Computed values

SnPb2CGe2 (space group C2); DFT (LDA) (remark: doubtful: it includes the strain energy of another functional's geometry); mixing energy relative to Sn₃CGe₂ and Pb₃CGe₂ in the I-4m2 structure -3.622 meV per atom